Simulation summary

Q: What does r²SCAN+D3(BJ)-ATM give for Ti2Cu3 (I4/mmm)?
A: The net spin moment is 0.27 μB/atom.

Task: estimate the r²SCAN result for a (10-11)-oriented surface of PdCo4 (R-3m) (8.8 Å thin film).
Answer: net spin moment 1.60 μB/atom

Task: estimate the HSE03 result for a (10-10) film of Fe3Sn (about 9 Å thick, with Pb for the outermost Sn).
Answer: net spin moment 2.09 μB/atom

Task: estimate the GGA-PBEsol result for a (001) film of PtCu4 (about 7 Å thick, with Co for the outermost Cu).
Answer: net spin moment 0.80 μB/atom

Q: What does GGA-PBEsol give for a (010)-oriented surface of Ni5PdFe6 (Cmmm) (5.3 Å thin film)?
A: The net spin moment is 1.71 μB/atom.

Q: What does LDA give for GaIrFe (P-62m)?
A: The net spin moment is 0.98 μB/atom.

Q: What does PBEsol+SOC give for FeNi (I4_1/amd)?
A: The net spin moment is 1.66 μB/atom.
As measured, Fe0.5Ni0.5 (alloy, Fm-3m) has a saturation moment per atom of 1.56 μB (single crystal, 300 K, disordered, volume magnetization).

Q: What does HSE give for a (10-10)-oriented surface of CoZrC (P-62m) (15.4 Å thin film) (remark: doubtful: the cells may be in different spin or electronic states, so their differences needn't come from the stated change)?
A: The net spin moment is 0.41 μB/atom.

Q: What does WC give for a (100)-oriented surface of Ni3PdCo3 (I4mm) (5.0 Å thin film)?
A: The net spin moment is 1.15 μB/atom.

Q: What does HSE give for a (11-20)-oriented surface of AuMn2N (R-3m) (5.7 Å thin film)?
A: The net spin moment is 1.83 μB/atom.

Task: estimate the GAM result for the (001) surface of VF3 (Pnma) (7.8 Å film).
Answer: net spin moment 0.50 μB/atom

Q: What does r²SCAN give for IrCs2Cl4I2 (I4/mmm)?
A: The net spin moment is 0.11 μB/atom.